First-principles data

RPBE ΔSCF on r2SCAN+rVV10 geometries gives a P atom (in C4H10O3P; bonded to 3 O and C) of reacted BuPO3H2 (split into C4H10O3P (on Ti) and H (on Ti)) on clean TiN(100) slab (at a coverage of 0.56/nm²) (remark: not checked against measurements; other products may be lower; the hole is probably overscreened in this small cell) a core-level P 2p3/2 binding-energy shift (relative to P bonded to 3 O and C in gaseous BuPO3H2, after adding the adsorbate-free surface's work function) of -3.06 eV.

r2SCAN ΔSCF on r2SCAN+rVV10 geometries predicts that a P atom (bonded to 3 N, and to Cu of the surface) of intact adsorbed P(NMe2)3 on bare Cu(111) (coverage 1.14 per nm²) (remark: not checked against measurements) has a core-level P 2p3/2 binding-energy shift (relative to P bonded to 3 N in gaseous P(NMe2)3, after adding the adsorbate-free surface's work function) of 0.52 eV, an initial-state part of the P 2p3/2 shift (relative to P bonded to 3 N in gaseous P(NMe2)3, after adding the adsorbate-free surface's work function) of 2.82 eV and a final-state (screening) part of the P 2p3/2 shift (relative to P bonded to 3 N in gaseous P(NMe2)3, after adding the adsorbate-free surface's work function) of -2.30 eV.

RPBE ΔSCF on r2SCAN+rVV10 geometries gives a P atom (bonded to 3 Cl, and to Rh of the surface) of intact adsorbed PCl3 on bare Rh(111) slab (at a coverage of 1.01/nm²) (remark: not checked against measurements; at best metastable, as a reacted form is lower) a XPS chemical shift of P 2p3/2 vs. P bonded to 3 Cl in PCl3(g) (adsorbate-free surface work function added) of -2.82 eV.

HSE06 ΔSCF on r2SCAN+rVV10 geometries gives a P atom (bonded to 3 H, and to Ge of the surface) of intact adsorbed PH3 on pristine p(2×2)-reconstructed Ge(100) with buckled dimers (at a coverage of 0.78/nm²) (remark: not checked against measurements) a P 2p3/2 binding energy shift relative to P bonded to 3 H in gas-phase PH3 of -0.48 eV.

r2SCAN ΔSCF on r2SCAN+rVV10 geometries predicts that a P atom (bonded to 3 H, and to Zn of the surface) of intact adsorbed PH3 on hydroxylated wurtzite ZnO(0001) with a bridging OH density of 5.6 × 10¹⁴ cm⁻² (at a coverage of 0.92/nm²) (remark: not checked against measurements; the slab has an unscreened polarization field; a bond of the surface opens) has a P 2p3/2 binding energy shift relative to P bonded to 3 H in gas-phase PH3 of -1.82 eV, an initial-state part of BE(P 2p3/2) − BE(2p3/2 of P bonded to 3 H in PH3 gas) of 0.13 eV and a final-state term of ΔBE(P 2p3/2) vs. gas-phase PH3 (reference P bonded to 3 H) of -1.95 eV.